Relaxed structures from a DFT study of Cl substituting for Ni at the coincidence interface of Pnma NiSi(010) with two sheets of graphene

They can include metastable forms and reference structures, such as a clean host or a free molecule. Learned potentials proposed many of the starting structures, and made any amorphous part.

A periodic cell (C84ClNi64Si65), relaxed in r2SCAN+rVV10 with the first 58 atoms held:
214
Lattice="5.0979 5.5565 0 -10.1958 11.1131 0 0.3987 -1.5391 21.9629" pbc="T T T"
C 0.135 -0.316 16.065
C -0.919 0.656 16.063
C 1.834 1.535 16.065
C -0.594 2.065 16.065
C 0.781 2.507 16.068
C -3.021 2.595 16.069
C -1.647 3.036 16.068
C 3.533 3.387 16.069
C 1.106 3.917 16.067
C -1.322 4.446 16.077
C 2.48 4.359 16.07
C 0.053 4.889 16.073
C -3.749 4.976 16.093
C -2.375 5.417 16.093
C 2.805 5.77 16.07
C -4.802 5.947 16.101
C 0.378 6.3 16.075
C 1.752 6.742 16.068
C -2.049 6.828 16.102
C -0.675 7.27 16.094
C -4.477 7.357 16.11
C -3.103 7.799 16.105
C -6.905 7.886 16.104
C -5.531 8.328 16.111
C -0.35 8.68 16.095
C -7.959 8.858 16.09
C 1.024 9.122 16.084
C -2.778 9.209 16.11
C -5.206 9.739 16.106
C -1.403 9.651 16.106
C -3.831 10.181 16.111
C -7.634 10.268 16.077
C -6.26 10.71 16.086
C -1.078 11.061 16.106
C -8.687 11.239 16.065
C -3.506 11.59 16.111
C -2.132 12.033 16.112
C -5.935 12.12 16.08
C -4.56 12.562 16.097
C -6.988 13.09 16.068
C -4.235 13.972 16.084
C -5.289 14.943 16.072
Si -0.189 -0.457 19.531
Si -2.741 3.088 19.543
Si 2.358 3.109 19.535
Si -5.304 5.098 19.546
Si -0.199 5.089 19.543
Si -2.754 8.647 19.548
Si -7.851 8.66 19.534
Si -5.306 10.656 19.54
Ni 0.627 1.664 19.604
Ni -1.927 6.532 19.612
Ni 3.173 6.527 19.611
Ni -4.482 7.213 19.619
Ni 0.625 7.204 19.621
Ni -7.029 12.102 19.615
Ni -1.935 12.096 19.614
Ni -4.481 12.772 19.607
Si -0.617 1.012 0.832
Si -3.165 4.684 0.817
Si 1.929 4.71 0.833
Si -5.724 6.566 0.812
Si -0.617 6.556 0.826
Ni -7.403 8.075 0.844
Ni -2.302 8.057 0.838
Ni 0.249 8.744 0.845
Ni -4.853 8.755 0.843
Si -3.169 10.248 0.811
Si -8.275 10.275 0.831
Si -5.731 12.14 0.819
Ni -2.301 2.501 0.86
Ni 0.248 3.203 0.871
Ni -7.408 13.636 0.864
Ni -4.856 14.327 0.854
Si 1.195 1.935 2.519
Si -1.361 3.78 2.504
Ni -4.766 5.275 2.468
Ni 0.327 5.287 2.502
Ni -2.218 5.957 2.481
Ni 2.884 5.977 2.508
Si -3.906 7.45 2.461
Si 1.192 7.464 2.493
Si -1.354 9.332 2.474
Si -6.456 9.366 2.471
Ni -9.867 10.866 2.505
Ni -4.764 10.859 2.467
Ni -2.216 11.525 2.473
Ni -7.317 11.551 2.502
Si -3.895 13.037 2.471
Si -6.459 14.916 2.505
Si -3.183 4.688 4.14
Si -5.716 6.551 4.115
Ni -2.324 8.041 4.11
Ni -7.396 8.077 4.105
Ni -4.856 8.737 4.093
Ni 0.23 8.736 4.128
Si -3.168 10.218 4.094
Si -8.27 10.277 4.149
Si -5.7 12.156 4.118
Ni -4.838 14.334 4.115
Si -0.63 1.004 4.189
Ni -2.319 2.507 4.158
Ni 0.227 3.205 4.16
Si 1.912 4.719 4.171
Si -0.639 6.548 4.152
Ni -7.396 13.651 4.184
Si -6.408 9.387 5.73
Ni -4.743 10.858 5.728
Ni -2.233 11.503 5.711
Si 1.171 1.942 5.812
Si -1.415 3.784 5.849
Si 3.814 3.826 5.787
Ni -4.788 5.251 5.77
Ni 0.301 5.281 5.805
Ni -2.257 5.956 5.801
Ni 2.846 5.988 5.847
Si -3.94 7.455 5.789
Si 1.18 7.5 5.824
Si -1.381 9.297 5.787
Ni -7.288 11.558 5.754
Si -3.879 13.06 5.777
Ni -9.841 10.879 5.869
Ni 2.856 2.498 7.299
Ni -7.362 8.142 7.306
Si -5.866 6.475 7.37
Si -0.648 6.574 7.438
Ni -2.381 8.042 7.426
Ni 0.195 8.765 7.432
Si -3.187 10.189 7.364
Si -5.603 12.112 7.444
Si -0.74 1.06 7.475
Ni 0.179 3.22 7.471
Si 1.889 4.649 7.488
Ni -4.875 8.664 7.483
Si -8.163 10.262 7.462
Ni -4.75 14.261 7.53
Ni -2.39 2.603 7.577
Si -3.278 4.821 7.597
Si 1.169 1.781 8.838
Ni 0.39 -0.264 8.871
Si 3.784 3.88 8.93
Ni -5.136 5.169 9.01
Ni 0.332 5.302 8.991
Ni 2.843 5.952 8.989
Ni -4.547 10.843 9.005
Ni -7.187 11.575 8.969
Si -3.58 12.904 9.045
Si -1.44 3.985 9.115
Ni -2.148 6.196 9.114
Si -4.101 7.243 9.135
Si 1.086 7.417 9.187
Si -6.379 9.467 9.182
Si -1.119 8.496 9.391
Ni -6.397 7.26 9.474
Si -2.284 10.725 9.622
Cl -6.878 13.434 10.383
C -2.644 4.05 12.746
C -3.696 5.022 12.747
C -1.915 1.669 12.78
C -0.54 2.112 12.81
C -2.968 2.64 12.754
C -0.216 3.521 12.802
C -1.269 4.492 12.762
C 1.483 5.374 12.807
C 2.857 5.816 12.818
C -0.945 5.902 12.759
C 0.43 6.344 12.767
C -3.373 6.431 12.758
C -1.998 6.873 12.758
C -5.8 6.962 12.79
C -4.425 7.403 12.777
C 0.754 7.754 12.755
C -6.853 7.934 12.817
C -1.674 8.283 12.77
C -0.298 8.726 12.761
C -4.101 8.813 12.792
C -6.528 9.344 12.835
C -2.727 9.254 12.792
C -5.154 9.786 12.824
C 0.026 10.136 12.759
C -2.402 10.666 12.804
C -1.026 11.108 12.787
C -3.455 11.639 12.844
C -3.13 13.047 12.85
C 0.189 -0.269 12.868
C 0.513 1.142 12.86
C 1.885 1.585 12.93
C 1.159 3.964 12.853
C 3.91 4.845 12.884
C -8.955 9.874 12.874
C -7.58 10.317 12.869
C -4.829 11.197 12.863
C -7.256 11.725 12.921
C -5.879 12.168 12.934
C -4.183 14.02 12.892
C 2.208 2.997 12.951
C 3.586 3.441 12.972
C -5.554 13.579 12.963
Si 1.608 0.401 21.141
Si -0.927 2.23 21.138
Ni -4.37 3.757 21.142
Ni 0.73 3.756 21.145
Ni -1.818 4.417 21.146
Ni 3.286 4.427 21.148
Si -3.485 5.934 21.127
Si 1.619 5.933 21.136
Si -6.043 7.812 21.133
Si -0.935 7.801 21.131
Ni -9.47 9.329 21.146
Ni -4.379 9.326 21.149
Ni -6.927 9.991 21.144
Ni -1.827 9.984 21.139
Si -3.492 11.507 21.133
Si -6.035 13.363 21.139

A periodic cell (C84ClNi64Si65), relaxed in r2SCAN+rVV10 with the first 58 atoms held:
214
Lattice="5.0979 5.5565 0 -10.1958 11.1131 0 0.3987 -1.5391 21.9629" pbc="T T T"
C 0.135 -0.316 16.065
C -0.919 0.656 16.063
C 1.834 1.535 16.065
C -0.594 2.065 16.065
C 0.781 2.507 16.068
C -3.021 2.595 16.069
C -1.647 3.036 16.068
C 3.533 3.387 16.069
C 1.106 3.917 16.067
C -1.322 4.446 16.077
C 2.48 4.359 16.07
C 0.053 4.889 16.073
C -3.749 4.976 16.093
C -2.375 5.417 16.093
C 2.805 5.77 16.07
C -4.802 5.947 16.101
C 0.378 6.3 16.075
C 1.752 6.742 16.068
C -2.049 6.828 16.102
C -0.675 7.27 16.094
C -4.477 7.357 16.11
C -3.103 7.799 16.105
C -6.905 7.886 16.104
C -5.531 8.328 16.111
C -0.35 8.68 16.095
C -7.959 8.858 16.09
C 1.024 9.122 16.084
C -2.778 9.209 16.11
C -5.206 9.739 16.106
C -1.403 9.651 16.106
C -3.831 10.181 16.111
C -7.634 10.268 16.077
C -6.26 10.71 16.086
C -1.078 11.061 16.106
C -8.687 11.239 16.065
C -3.506 11.59 16.111
C -2.132 12.033 16.112
C -5.935 12.12 16.08
C -4.56 12.562 16.097
C -6.988 13.09 16.068
C -4.235 13.972 16.084
C -5.289 14.943 16.072
Si -0.189 -0.457 19.531
Si -2.741 3.088 19.543
Si 2.358 3.109 19.535
Si -5.304 5.098 19.546
Si -0.199 5.089 19.543
Si -2.754 8.647 19.548
Si -7.851 8.66 19.534
Si -5.306 10.656 19.54
Ni 0.627 1.664 19.604
Ni -1.927 6.532 19.612
Ni 3.173 6.527 19.611
Ni -4.482 7.213 19.619
Ni 0.625 7.204 19.621
Ni -7.029 12.102 19.615
Ni -1.935 12.096 19.614
Ni -4.481 12.772 19.607
Si -0.613 1.017 0.837
Si -3.173 4.694 0.835
Si 1.926 4.708 0.839
Si -5.719 6.56 0.829
Si -0.618 6.552 0.837
Si -3.175 10.244 0.816
Si -8.269 10.267 0.828
Si -5.724 12.137 0.819
Ni -2.3 2.508 0.871
Ni 0.247 3.205 0.871
Ni -7.403 8.072 0.86
Ni -2.304 8.056 0.852
Ni 0.249 8.747 0.874
Ni -4.857 8.752 0.853
Ni -7.405 13.634 0.864
Ni -4.852 14.323 0.856
Si 1.199 1.938 2.521
Si -1.346 3.784 2.519
Ni -4.769 5.285 2.511
Ni 0.334 5.285 2.522
Ni -2.217 5.963 2.498
Ni 2.89 5.975 2.509
Si -3.907 7.461 2.484
Si 1.196 7.46 2.507
Si -1.368 9.341 2.493
Si -6.456 9.367 2.488
Ni -9.857 10.863 2.499
Ni -4.769 10.859 2.479
Ni -7.309 11.547 2.493
Ni -2.228 11.528 2.475
Si -3.909 13.04 2.49
Si -6.446 14.913 2.502
Si -5.748 6.578 4.127
Ni -7.414 8.091 4.123
Ni -2.332 8.052 4.136
Ni -4.863 8.748 4.129
Ni 0.23 8.739 4.126
Si -3.193 10.244 4.123
Ni -4.842 14.327 4.14
Si -0.61 1.01 4.169
Ni -2.303 2.512 4.164
Ni 0.246 3.195 4.196
Si -3.164 4.69 4.165
Si 1.938 4.696 4.171
Si -0.643 6.551 4.173
Si -8.251 10.288 4.164
Si -5.705 12.133 4.154
Ni -7.386 13.637 4.159
Ni -4.812 5.261 5.728
Ni -2.272 11.525 5.742
Si 1.253 1.925 5.839
Ni 0.326 5.271 5.812
Ni 2.875 5.983 5.811
Si -3.931 7.473 5.828
Si 1.19 7.481 5.8
Si -1.404 9.318 5.805
Si -6.412 9.374 5.781
Ni -9.836 10.843 5.796
Ni -4.76 10.874 5.823
Ni -7.27 11.566 5.839
Si -3.909 13.084 5.837
Si -1.393 3.793 5.878
Si 3.78 3.776 5.852
Ni -2.25 5.964 5.852
Si -5.862 6.509 7.331
Si -0.635 0.996 7.415
Ni 0.257 3.159 7.418
Si -0.645 6.57 7.425
Ni -7.397 8.154 7.362
Ni 0.191 8.749 7.4
Si -3.161 10.206 7.442
Ni -2.378 2.57 7.499
Si -3.292 4.755 7.501
Si 1.947 4.757 7.504
Ni -2.349 8.02 7.501
Ni -4.86 8.699 7.531
Si -8.231 10.286 7.506
Si -5.663 12.158 7.514
Ni -4.817 14.355 7.496
Ni 2.838 2.59 7.575
Ni -5.022 5.205 8.913
Ni 0.327 5.239 8.903
Ni 0.388 -0.203 9.009
Si -3.849 7.114 8.987
Ni 2.918 6.222 9.125
Ni -4.563 10.955 9.083
Ni -7.263 11.547 9.069
Si 1.236 1.906 9.187
Si 3.677 4.08 9.183
Si 0.932 7.362 9.202
Si -6.381 9.517 9.173
Si -3.427 13.043 9.283
Si -0.988 2.65 9.371
Ni -6.212 7.326 9.435
Si -1.101 8.7 9.383
Si -2.186 10.85 9.588
Ni -5.587 13.245 9.569
Cl -1.456 4.66 10.133
C 0.173 -0.306 12.729
C 1.872 1.545 12.739
C 3.569 3.399 12.727
C 3.895 4.808 12.745
C -6.541 9.306 12.74
C -5.165 9.748 12.75
C -8.97 9.835 12.715
C -7.594 10.277 12.72
C -4.842 11.157 12.738
C -7.271 11.686 12.715
C -5.895 12.128 12.711
C -3.143 13.01 12.748
C -5.571 13.54 12.703
C -4.195 13.982 12.719
C 0.497 1.103 12.758
C -1.93 1.632 12.823
C -0.555 2.075 12.817
C 2.195 2.956 12.752
C 1.143 3.927 12.81
C 1.468 5.337 12.818
C 2.843 5.779 12.787
C -3.385 6.394 12.839
C -5.811 6.924 12.784
C -4.437 7.366 12.798
C -6.865 7.896 12.757
C -1.687 8.246 12.835
C -0.311 8.689 12.845
C -4.113 8.776 12.782
C -2.739 9.217 12.805
C 0.014 10.099 12.829
C -2.414 10.628 12.788
C -1.038 11.071 12.804
C -3.468 11.601 12.762
C -2.982 2.604 12.86
C -0.23 3.484 12.87
C -2.657 4.013 12.903
C -1.282 4.455 12.934
C -3.709 4.984 12.858
C -0.958 5.865 12.905
C 0.416 6.308 12.859
C -2.01 6.836 12.863
C 0.74 7.718 12.851
Si 1.609 0.402 21.142
Si -0.93 2.234 21.141
Ni -4.371 3.758 21.146
Ni 0.729 3.761 21.146
Si -3.486 5.937 21.133
Si 1.616 5.942 21.147
Si -6.042 7.805 21.139
Si -0.932 7.794 21.142
Ni -9.47 9.33 21.149
Ni -4.379 9.324 21.146
Ni -6.925 9.99 21.145
Ni -1.825 9.98 21.15
Si -3.488 11.506 21.137
Si -6.034 13.363 21.141
Ni -1.821 4.417 21.153
Ni 3.282 4.429 21.158

A periodic cell (C84Ni65Si65), relaxed in r2SCAN+rVV10 with the first 58 atoms held:
214
Lattice="5.0979 5.5565 0 -10.1958 11.1131 0 0.3987 -1.5391 21.9629" pbc="T T T"
C 0.135 -0.316 16.065
C -0.919 0.656 16.063
C 1.834 1.535 16.065
C -0.594 2.065 16.065
C 0.781 2.507 16.068
C -3.021 2.595 16.069
C -1.647 3.036 16.068
C 3.533 3.387 16.069
C 1.106 3.917 16.067
C -1.322 4.446 16.077
C 2.48 4.359 16.07
C 0.053 4.889 16.073
C -3.749 4.976 16.093
C -2.375 5.417 16.093
C 2.805 5.77 16.07
C -4.802 5.947 16.101
C 0.378 6.3 16.075
C 1.752 6.742 16.068
C -2.049 6.828 16.102
C -0.675 7.27 16.094
C -4.477 7.357 16.11
C -3.103 7.799 16.105
C -6.905 7.886 16.104
C -5.531 8.328 16.111
C -0.35 8.68 16.095
C -7.959 8.858 16.09
C 1.024 9.122 16.084
C -2.778 9.209 16.11
C -5.206 9.739 16.106
C -1.403 9.651 16.106
C -3.831 10.181 16.111
C -7.634 10.268 16.077
C -6.26 10.71 16.086
C -1.078 11.061 16.106
C -8.687 11.239 16.065
C -3.506 11.59 16.111
C -2.132 12.033 16.112
C -5.935 12.12 16.08
C -4.56 12.562 16.097
C -6.988 13.09 16.068
C -4.235 13.972 16.084
C -5.289 14.943 16.072
Si -0.189 -0.457 19.531
Si -2.741 3.088 19.543
Si 2.358 3.109 19.535
Si -5.304 5.098 19.546
Si -0.199 5.089 19.543
Si -2.754 8.647 19.548
Si -7.851 8.66 19.534
Si -5.306 10.656 19.54
Ni 0.627 1.664 19.604
Ni -1.927 6.532 19.612
Ni 3.173 6.527 19.611
Ni -4.482 7.213 19.619
Ni 0.625 7.204 19.621
Ni -7.029 12.102 19.615
Ni -1.935 12.096 19.614
Ni -4.481 12.772 19.607
Si -3.166 4.691 0.844
Si -5.727 6.562 0.836
Si -8.276 10.277 0.849
Si -3.177 10.251 0.835
Si -5.73 12.134 0.837
Si -0.613 1.011 0.855
Ni -2.298 2.506 0.88
Ni 0.251 3.205 0.886
Si 1.93 4.716 0.855
Si -0.616 6.551 0.851
Ni -7.408 8.075 0.874
Ni -2.303 8.058 0.867
Ni 0.251 8.745 0.874
Ni -4.858 8.753 0.867
Ni -7.405 13.637 0.884
Ni -4.855 14.324 0.874
Si 1.197 1.942 2.545
Si -1.345 3.778 2.535
Ni -4.77 5.28 2.506
Ni 0.338 5.288 2.539
Ni -2.217 5.96 2.516
Ni 2.892 5.978 2.538
Si -3.911 7.457 2.497
Si 1.202 7.47 2.525
Si -1.359 9.336 2.508
Si -6.462 9.365 2.508
Ni -9.861 10.868 2.537
Ni -4.773 10.86 2.503
Ni -7.317 11.548 2.527
Ni -2.227 11.526 2.503
Si -3.911 13.042 2.512
Si -6.452 14.915 2.53
Ni -2.327 8.048 4.149
Ni -7.412 8.083 4.146
Ni -4.868 8.741 4.146
Si -3.191 10.233 4.142
Si -0.614 1.012 4.219
Ni -2.3 2.511 4.196
Ni 0.252 3.201 4.217
Si -3.174 4.687 4.175
Si 1.944 4.718 4.215
Si -5.735 6.555 4.156
Si -0.631 6.555 4.185
Ni 0.236 8.74 4.164
Si -8.268 10.286 4.201
Si -5.712 12.143 4.174
Ni -7.396 13.652 4.204
Ni -4.852 14.331 4.17
Ni -4.79 5.258 5.807
Ni 0.328 5.282 5.834
Ni -2.246 5.958 5.828
Si -3.948 7.457 5.834
Si -1.392 9.311 5.819
Si -6.425 9.374 5.798
Ni -4.763 10.867 5.827
Ni -2.258 11.512 5.761
Ni -7.288 11.57 5.849
Si 1.221 1.957 5.907
Si -1.373 3.78 5.894
Si 3.788 3.786 5.897
Ni 2.879 5.994 5.892
Si 1.206 7.498 5.853
Ni -9.858 10.878 5.875
Si -3.902 13.073 5.853
Si -5.88 6.466 7.408
Ni -2.376 8.028 7.45
Ni -7.393 8.137 7.387
Ni 0.205 8.767 7.446
Si -3.184 10.192 7.44
Si 1.91 4.704 7.545
Si -0.627 6.573 7.46
Ni -4.88 8.68 7.547
Si -8.221 10.277 7.516
Si -5.66 12.137 7.524
Ni -4.796 14.332 7.533
Si -0.644 1.048 7.56
Ni 2.843 2.543 7.57
Ni -2.345 2.597 7.596
Ni 0.244 3.194 7.567
Si -3.24 4.794 7.599
Ni 0.412 -0.235 9.045
Ni -5.051 5.181 9.024
Ni 0.349 5.322 9.047
Ni 2.84 6.062 9.042
Si -1.399 3.96 9.144
Ni -2.123 6.151 9.122
Si -4.026 7.251 9.15
Ni -4.595 10.91 9.1
Ni -7.247 11.518 9.091
Si 1.224 1.857 9.159
Si 3.696 4.03 9.182
Si 1.065 7.463 9.212
Si -6.41 9.472 9.211
Si -3.468 12.996 9.283
Si -1.145 8.525 9.399
Ni -6.294 7.279 9.51
Si -2.226 10.763 9.581
Ni -5.608 13.205 9.596
C -0.92 0.688 12.695
C 0.454 1.13 12.694
C -1.973 1.66 12.695
C 0.778 2.54 12.687
C 2.153 2.983 12.688
C -1.649 3.07 12.696
C -0.274 3.513 12.691
C -2.701 4.042 12.715
C 2.478 4.393 12.692
C 3.853 4.835 12.698
C 0.051 4.922 12.699
C 1.426 5.364 12.699
C -2.377 5.452 12.727
C -1.002 5.895 12.72
C 1.75 6.774 12.709
C -0.677 7.303 12.746
C 0.698 7.745 12.731
C -7.961 8.892 12.747
C 1.022 9.156 12.734
C -9.014 9.863 12.719
C -6.262 10.743 12.743
C -8.69 11.272 12.706
C -7.315 11.714 12.711
C -4.561 12.594 12.741
C -6.991 13.124 12.696
C -5.614 13.567 12.702
C -5.29 14.978 12.707
C -4.804 5.982 12.764
C -3.43 6.424 12.752
C -5.857 6.954 12.775
C -3.106 7.833 12.764
C -1.729 8.275 12.767
C -5.533 8.364 12.772
C -4.158 8.805 12.771
C -6.586 9.335 12.758
C -1.405 9.685 12.781
C -0.03 10.128 12.759
C -3.835 10.214 12.774
C -2.458 10.657 12.784
C -4.887 11.185 12.755
C -2.134 12.068 12.784
C -3.187 13.039 12.763
Si -0.927 2.229 21.149
Si -3.485 5.941 21.142
Si 1.618 5.94 21.149
Si -6.044 7.803 21.146
Si -0.935 7.793 21.147
Si -3.491 11.511 21.145
Si 1.609 0.405 21.151
Ni -4.371 3.76 21.155
Ni 0.73 3.761 21.156
Ni -1.82 4.416 21.16
Ni 3.285 4.426 21.16
Ni -9.471 9.331 21.157
Ni -4.381 9.327 21.155
Ni -6.927 9.988 21.153
Ni -1.829 9.98 21.155
Si -6.034 13.359 21.15

A periodic cell (C84ClNi64Si65), relaxed in r2SCAN+rVV10 with the first 58 atoms held:
214
Lattice="5.0979 5.5565 0 -10.1958 11.1131 0 0.3987 -1.5391 21.9629" pbc="T T T"
C 0.135 -0.316 16.065
C -0.919 0.656 16.063
C 1.834 1.535 16.065
C -0.594 2.065 16.065
C 0.781 2.507 16.068
C -3.021 2.595 16.069
C -1.647 3.036 16.068
C 3.533 3.387 16.069
C 1.106 3.917 16.067
C -1.322 4.446 16.077
C 2.48 4.359 16.07
C 0.053 4.889 16.073
C -3.749 4.976 16.093
C -2.375 5.417 16.093
C 2.805 5.77 16.07
C -4.802 5.947 16.101
C 0.378 6.3 16.075
C 1.752 6.742 16.068
C -2.049 6.828 16.102
C -0.675 7.27 16.094
C -4.477 7.357 16.11
C -3.103 7.799 16.105
C -6.905 7.886 16.104
C -5.531 8.328 16.111
C -0.35 8.68 16.095
C -7.959 8.858 16.09
C 1.024 9.122 16.084
C -2.778 9.209 16.11
C -5.206 9.739 16.106
C -1.403 9.651 16.106
C -3.831 10.181 16.111
C -7.634 10.268 16.077
C -6.26 10.71 16.086
C -1.078 11.061 16.106
C -8.687 11.239 16.065
C -3.506 11.59 16.111
C -2.132 12.033 16.112
C -5.935 12.12 16.08
C -4.56 12.562 16.097
C -6.988 13.09 16.068
C -4.235 13.972 16.084
C -5.289 14.943 16.072
Si -0.189 -0.457 19.531
Si -2.741 3.088 19.543
Si 2.358 3.109 19.535
Si -5.304 5.098 19.546
Si -0.199 5.089 19.543
Si -2.754 8.647 19.548
Si -7.851 8.66 19.534
Si -5.306 10.656 19.54
Ni 0.627 1.664 19.604
Ni -1.927 6.532 19.612
Ni 3.173 6.527 19.611
Ni -4.482 7.213 19.619
Ni 0.625 7.204 19.621
Ni -7.029 12.102 19.615
Ni -1.935 12.096 19.614
Ni -4.481 12.772 19.607
Si -3.149 4.687 0.836
Si -5.723 6.575 0.813
Si -0.604 6.552 0.84
Si -3.171 10.247 0.817
Si -8.287 10.283 0.842
Si -5.736 12.141 0.827
Si -0.613 1.008 0.852
Ni -2.291 2.506 0.876
Ni 0.253 3.205 0.876
Si 1.933 4.718 0.851
Ni -7.41 8.079 0.86
Ni -2.291 8.057 0.855
Ni 0.262 8.743 0.869
Ni -4.855 8.758 0.852
Ni -7.411 13.641 0.878
Ni -4.862 14.331 0.861
Si 1.187 1.945 2.541
Si -1.328 3.771 2.538
Ni -4.759 5.281 2.466
Ni 0.35 5.287 2.526
Ni -2.196 5.96 2.506
Ni 2.896 5.977 2.543
Si -3.895 7.453 2.47
Si 1.217 7.468 2.519
Si -1.349 9.345 2.485
Si -6.462 9.38 2.476
Ni -9.87 10.872 2.54
Ni -4.77 10.865 2.477
Ni -2.224 11.532 2.467
Ni -7.325 11.554 2.514
Si -3.918 13.044 2.49
Si -6.459 14.913 2.529
Si -3.176 4.692 4.139
Si -5.726 6.562 4.107
Ni -7.406 8.08 4.093
Ni -2.305 8.053 4.113
Ni -4.859 8.75 4.093
Ni 0.249 8.74 4.141
Si -3.172 10.237 4.105
Si -5.715 12.154 4.139
Si -0.619 1.006 4.237
Ni -2.293 2.515 4.214
Ni 0.262 3.205 4.222
Si 1.927 4.734 4.235
Si -0.591 6.548 4.192
Si -8.271 10.276 4.175
Ni -7.41 13.65 4.197
Ni -4.856 14.331 4.158
Si -6.419 9.362 5.743
Ni -2.228 11.519 5.726
Si -1.329 3.83 5.844
Ni -4.789 5.276 5.765
Ni -2.234 6.005 5.752
Si -3.958 7.469 5.773
Si -1.385 9.327 5.775
Ni -4.752 10.867 5.758
Ni -7.287 11.556 5.794
Si -3.871 13.056 5.802
Si 1.194 1.945 5.932
Si 3.783 3.769 5.876
Ni 0.347 5.31 5.937
Ni 2.872 5.973 5.932
Si 1.194 7.5 5.864
Ni -9.856 10.861 5.875
Ni -2.328 2.622 7.416
Si -5.86 6.434 7.416
Ni -7.361 8.113 7.365
Ni -2.419 8.081 7.375
Ni 0.196 8.806 7.433
Si -3.197 10.237 7.393
Ni 2.85 2.472 7.519
Si -3.216 4.862 7.482
Si -0.684 6.67 7.458
Ni -4.884 8.716 7.454
Si -8.145 10.243 7.451
Si -5.626 12.118 7.474
Ni -4.752 14.305 7.471
Si -0.714 0.964 7.611
Ni 0.203 3.127 7.647
Si 1.944 4.633 7.589
Ni 0.235 5.258 8.902
Si 3.777 4.107 8.992
Ni -9.671 10.805 8.98
Si 1.273 1.779 9.142
Si -1.532 3.965 9.148
Ni -4.883 5.207 9.074
Ni -2.2 6.219 9.09
Si -4.075 7.38 9.121
Ni -4.598 10.91 9.08
Ni -7.183 11.472 9.05
Si -6.367 9.419 9.216
Si -3.477 12.968 9.244
Si -1.212 8.481 9.413
Si 1.351 8.637 9.415
Ni -6.323 7.222 9.523
Si -2.19 10.705 9.524
Ni -5.621 13.239 9.54
Cl 1.637 6.513 10.035
C 0.126 -0.322 12.729
C 0.45 1.088 12.742
C 1.825 1.53 12.725
C 2.149 2.94 12.745
C 3.523 3.384 12.729
C -6.589 9.291 12.737
C -5.214 9.733 12.747
C -9.017 9.82 12.712
C -7.642 10.262 12.715
C -4.89 11.142 12.734
C -7.319 11.672 12.709
C -5.943 12.113 12.706
C -3.191 12.995 12.743
C -5.619 13.525 12.699
C -4.242 13.967 12.715
C -1.977 1.616 12.819
C -0.604 2.059 12.778
C -0.279 3.469 12.791
C 1.096 3.912 12.788
C -2.706 3.998 12.822
C -1.331 4.441 12.814
C 3.848 4.793 12.756
C -3.758 4.97 12.814
C 1.421 5.32 12.837
C 2.796 5.762 12.817
C -1.006 5.851 12.828
C -3.433 6.38 12.805
C -2.059 6.822 12.82
C -5.86 6.909 12.779
C -4.485 7.351 12.788
C -6.913 7.881 12.753
C 2.068 8.145 12.84
C -1.735 8.231 12.823
C -0.359 8.674 12.835
C -4.161 8.761 12.776
C -2.787 9.202 12.799
C -0.035 10.085 12.816
C -2.463 10.614 12.788
C -1.087 11.056 12.8
C -3.516 11.586 12.759
C 0.367 6.292 12.856
C 0.692 7.702 12.855
Si 1.607 0.404 21.146
Si -0.925 2.231 21.143
Ni 0.734 3.759 21.146
Si -3.479 5.939 21.136
Si 1.622 5.939 21.145
Si -6.045 7.809 21.14
Si -0.93 7.796 21.141
Ni -9.472 9.331 21.149
Ni -6.929 9.991 21.148
Ni -1.828 9.984 21.147
Si -3.492 11.511 21.14
Si -6.037 13.362 21.145
Ni -4.366 3.76 21.15
Ni -1.814 4.416 21.156
Ni 3.287 4.428 21.158
Ni -4.382 9.329 21.151
